Calculated properties

gaseous TeCl(OSiMe3)⁻, doublet, anion of: chloro(trimethylsiloxo)tellurium | ωB97X-D3(BJ) | d(Te–Cl) 2.637 Å | d(Te–O) 2.103 Å | chlorine–tellurium–oxygen angle 177 °